Calculated properties

We ran PBE on the (10-10) surface of Ga5AlN6 (space group P31m) (4.8 Å film) and found that its valence band maximum below the vacuum level is 5.54 eV.
We ran rSCAN on ordered K<sub>0.5</sub>Na<sub>0.5</sub>H(110) (space group No. 123) (film thickness 10.3 Å) and found that its E<sub>vac</sub> − E<sub>CBM</sub> is 0.70 eV.
We ran r²SCAN+rVV10 on orthorhombic PtSi(010) (film thickness 5.4 Å) and found that its E<sub>vac</sub> − E<sub>F</sub> is 4.95 eV. As measured, PtSi (Pnma) has a work function of 5.4 eV (approximate mid-value of reported values).
When the (11-20) surface of W2GeSi (space group P-6m2) (6.3 Å film) is calculated with r2SCAN, the E<sub>vac</sub> − E<sub>F</sub> is 4.36 eV.
We ran PBE+D3(BJ) on Ge<sub>2</sub>CO<sub>2</sub> (space group No. 119) (remark: without LO-TO splitting) and found that its ω<sub>max</sub>(Γ) is 792 cm^-1.
We ran HSE06@PBE on InTeI (space group No. 14) and found that its calculated VBM–CBM gap is 2.35 eV.
We ran r2SCAN on zircon ThGeO<sub>4</sub>(110) (film thickness 12.8 Å) and found that its E<sub>vac</sub> − E<sub>CBM</sub> is 3.16 eV.
When ThAgPO(100) (space group No. 129) (film thickness 7.9 Å) is calculated with r2SCAN, the calculated VBM–CBM gap is 0.30 eV.
We ran PBEsol on AgCdSb(110) (space group No. 216) (film thickness 9.3 Å) and found that its near-Fermi-level density of states (DOS, window half-width ≈ 0.2 eV) is 0.298 states/eV per atom.
We ran PBE on the (100) surface of CdZn4Se5 (space group I-4m2) (6.2 Å film) and found that its valence band maximum below the vacuum level is 5.58 eV.
When Nb<sub>2</sub>CN(11-20) (space group No. 166) (film thickness 9.5 Å) is calculated with PBEsol, the E<sub>vac</sub> − E<sub>F</sub> is 3.76 eV.
We ran PBEsol+D3(BJ) on rock-salt MgS (space group No. 225) (remark: doubtful: it includes the strain energy of another functional's geometry) and found that its formation energy from the elements is -1.64 eV atom⁻¹. In the lab, MgS (Fm-3m) shows a formation enthalpy of -346 kJ/mol (rock salt).